We ran DFT (r2SCAN) on Ga₂Al₃P₄As (space group Imm2) (-2.4% biaxial strain in the (010) plane) and found that its strain energy per atom is 14.28 meV atom⁻¹ and its mean in-plane stress (negative in compression) is -4.646 GPa.
We ran MACE-MPA-0+D3(BJ) (machine-learned potential) on AlNbO₄ (aluminum niobate) (space group Cmmm) (+3% uniaxial strain along [100]) and found that its strain energy per atom is 13.75 meV atom⁻¹ and its uniaxial stress σ (positive in tension) is 13.77 GPa.
When akimotoite (magnesium metasilicate) (space group R3̄) (+3% uniaxial strain along [0001]) is calculated with DFT (r2SCAN), the strain energy per atom is 8.165 meV atom⁻¹ and the uniaxial stress σ (positive in tension) is 10.27 GPa.
When magnesium aluminate spinel (space group Fd3̄m) (+2.4% uniaxial strain along [111], other dimensions held) is calculated with DFT (r2SCAN), the strain energy per atom is 6.710 meV atom⁻¹ and the uniaxial stress σ (positive in tension) is 9.367 GPa.